First-principles data

Formula & Symmetry & measured & Method & Result \\
\hline
Cu1 Li2 O2 & #12 & Cu1 Li2 O2 (Immm): density = 3.68 g/cm³ (single crystal, X-ray diffraction) & r²SCAN & crystallographic density D_x 3.96 g/cm3; energy of cohesion 4.06 eV atom⁻¹ \\
F3 Rh1 & #167 & - & r²SCAN & crystallographic density D_x 5.67 g/cm3; decomposition energy (negative if stable) -268 meV per atom; energy of cohesion 3.83 eV atom⁻¹ \\
SrGa3 & Cmcm & - & r2SCAN+rVV10 & crystallographic density D_x 5.56 g/cm3; decomposition energy (negative if stable) 0 meV per atom; energy of cohesion 3.29 eV atom⁻¹; Fermi-level density of states 0.28 per eV per atom \\
Al1 Cu1 Zr1 & #74 & - & r²SCAN & crystallographic density D_x 6.19 g/cm3; energy of cohesion 4.85 eV atom⁻¹; Fermi-level density of states 0.51 per eV per atom \\
Bi3 La3 Te2 & #139 & - & r²SCAN & crystallographic density D_x 7.79 g/cm3; decomposition energy (negative if stable) 52 meV per atom; energy of cohesion 4.24 eV atom⁻¹; Fermi-level density of states 0.23 per eV per atom \\
Se1 Tl2 & #97 & Se1 Tl2 (phase not stated): density = 9.05 g/cm³ (298 K), cohesive energy = 2.37 eV per atom (heats of formation) & r2SCAN+rVV10 & crystallographic density D_x 8.92 g/cm3; decomposition energy (negative if stable) 13 meV per atom; energy of cohesion 2.88 eV atom⁻¹; Fermi-level density of states 0.02 per eV per atom \\
Cs1 F3 Sn1 & #160 & - & r²SCAN & crystallographic density D_x 4.49 g/cm3; decomposition energy (negative if stable) 57 meV per atom; energy of cohesion 3.97 eV atom⁻¹ \\
Zr2S3Cl & P3m1 & - & rev-vdW-DF2 & crystallographic density D_x 3.91 g/cm3; decomposition energy (negative if stable) 95 meV per atom; Fermi-level density of states 0.48 per eV per atom \\
O12 Sn1 Sr4 W2 & #148 & - & r²SCAN & crystallographic density D_x 6.90 g/cm3; energy of cohesion 5.98 eV atom⁻¹ \\
B2 Be2 Li1 & #141 & - & GGA-PBEsol & crystallographic density D_x 1.70 g/cm3; Fermi-level density of states 0.21 per eV per atom \\
Br1 F3 Ti1 & #36 & - & rev-vdW-DF2 & crystallographic density D_x 3.30 g/cm3 \\
Ni3 P1 & #146 & Ni3 P1 (Fe3P type, I-4): density = 7.7 g/cm³ (298 K) & GGA-PBEsol & crystallographic density D_x 8.05 g/cm3; Fermi-level density of states 0.50 per eV per atom \\
As2 Ca1 Cu4 & #166 & - & r²SCAN & crystallographic density D_x 6.65 g/cm3; decomposition energy (negative if stable) 15 meV per atom; energy of cohesion 3.75 eV atom⁻¹; Fermi-level density of states 0.19 per eV per atom \\
Ag4 Te3 Tl1 & #123 & - & GGA-PBEsol & crystallographic density D_x 8.33 g/cm3; Fermi-level density of states 0.31 per eV per atom \\
Ru1 Zn3 & #139 & - & r²SCAN & crystallographic density D_x 9.11 g/cm3; decomposition energy (negative if stable) 61 meV per atom; energy of cohesion 2.79 eV atom⁻¹; Fermi-level density of states 0.39 per eV per atom \\
F2 Na1 O2 V1 & #4 & - & r²SCAN & crystallographic density D_x 3.15 g/cm3; energy of cohesion 5.02 eV atom⁻¹ \\
Co1 Cs1 O6 Ti2 & #12 & - & r2SCAN+rVV10 & crystallographic density D_x 4.65 g/cm3; decomposition energy (negative if stable) 22 meV per atom; energy of cohesion 5.96 eV atom⁻¹ \\
Ba1 H1 Sb1 Zn1 & #156 & - & r²SCAN & crystallographic density D_x 5.74 g/cm3; decomposition energy (negative if stable) -101 meV per atom; energy of cohesion 2.92 eV atom⁻¹ \\
Ba2ZnAs2 & Ibam & - & r²SCAN & crystallographic density D_x 5.29 g/cm3; decomposition energy (negative if stable) -64 meV per atom; energy of cohesion 3.42 eV atom⁻¹ \\
ordered Cs₀.₅Li₀.₅N₃ & #14 & - & r2SCAN+rVV10 & crystallographic density D_x 2.63 g/cm3; decomposition energy (negative if stable) 31 meV per atom; energy of cohesion 4.12 eV atom⁻¹ \\
Bi5 O12 Y3 & #217 & - & r²SCAN & crystallographic density D_x 7.52 g/cm3; decomposition energy (negative if stable) -26 meV per atom; energy of cohesion 5.17 eV atom⁻¹ \\
F4 N2 Sr1 Th2 & #139 & - & r²SCAN & crystallographic density D_x 7.53 g/cm3; decomposition energy (negative if stable) 3 meV per atom; energy of cohesion 6.48 eV atom⁻¹ \\
Yb2CdSb2 & Cmc21 & - & r2SCAN+rVV10 & crystallographic density D_x 8.41 g/cm3; decomposition energy (negative if stable) 16 meV per atom; energy of cohesion 3.20 eV atom⁻¹; Fermi-level density of states 0.25 per eV per atom \\
Mg3Ni2CuH3 & P-3m1 & - & r²SCAN & crystallographic density D_x 4.54 g/cm3; energy of cohesion 2.98 eV atom⁻¹; Fermi-level density of states 0.203 per eV per atom \\